Calculated properties

Ge5Si in R32, Sn substituting for Si, 1 in 8 by r2SCAN+SOC (remark: doubtful: it includes the strain energy of another functional's geometry) => substitution energy E_sub 0.31 eV
ScTlTe2 in R-3m, #166, substitutional As on the Te site (As_Te), 1 out of 14 by PET-MAD-S 1.6 (machine-learned potential) => substitution energy E_sub 1.15 eV
ordered In0.25Ga0.75P0.25As0.75 in P3m1, #156, substitutional Te on the P site (Te_P), 1 out of 4 by hybrid DFT (HSE06) (remark: doubtful) => substitution energy E_sub 0.89 eV
Sc4Rh2CoZn in R-3m, #166, substitutional Cu on the Rh site (Cu_Rh), 1 out of 8 by DFT-PBEsol => substitution energy E_sub 1.29 eV
Zr2N2Se in P6_3/mmc, #194, substitutional P on the N site (P_N), 1 out of 16 by MS-PBEl (remark: doubtful: it includes the strain energy of another functional's geometry) => substitution energy E_sub 3.64 eV
Mn2FeAl3 in P4/mmm, #123, substitutional Ga on the Al site (Ga_Al) (13-fold site), 1 out of 12 by hybrid DFT (HSE06) (remark: doubtful: it includes the strain energy of another functional's geometry) => substitution energy E_sub 0.30 eV
CaAs2 in Pnma, #62, substitutional Ge on the As site (Ge_As) (7-fold site), 1 out of 16 by DFT (r2SCAN) => substitution energy E_sub 0.70 eV
Cs2Ba3Cu2Sb2S10 in P-1, #2, substitutional P on the S site (P_S) (site 1 of 5), 1 out of 20 by r2SCAN+D3(BJ) (remark: doubtful: it includes the strain energy of another functional's geometry) => substitution energy E_sub 1.93 eV
ordered WS0.5Se0.5Te in P3m1, #156, substitutional As on the Se site (As_Se), 1 out of 4 by SOGGA11 (remark: doubtful: it includes the strain energy of another functional's geometry) => substitution energy E_sub 1.49 eV
Cu2Al3 in P-3m1, #164, substitutional Pd on the Cu site (Pd_Cu), 1 out of 12 by vdW-DF-C09 (remark: doubtful: it includes the strain energy of another functional's geometry) => substitution energy E_sub -1.69 eV
NbRu2Ni in P4/mmm, #123, substitutional Hf on the Nb site (Hf_Nb), 1 out of 8 by r2SCAN+SOC (remark: doubtful: it includes the strain energy of another functional's geometry) => substitution energy E_sub -0.36 eV
CoPtF6 in R-3, #148, substitutional Ni on the Co site (Ni_Co), 1 out of 4 by r2SCAN+rVV10 => substitution energy E_sub 0.09 eV
Yb7Au3 in P6_3mc, #186, substitutional Y on the Yb site (Y_Yb) (site 1 of 3), 1 out of 28 by BEEF-vdW (remark: doubtful: it includes the strain energy of another functional's geometry) => substitution energy E_sub 0.41 eV
Ti2CO in I41/amd, P substituting for C, 1 in 8 by DFT (LDA) (remark: doubtful: it includes the strain energy of another functional's geometry) => substitution energy E_sub 1.92 eV
Sc3SnN2 in P6_3/mmc, #194, substitutional C on the N site (C_N), 1 out of 12 by DFT-PBEsol => substitution energy E_sub 2.74 eV
Ti2Rh2CoCuAl2 in P-4m2, #115, substitutional Ni on the Co site (Ni_Co), 1 out of 4 by DFT-PBEsol => substitution energy E_sub 0.08 eV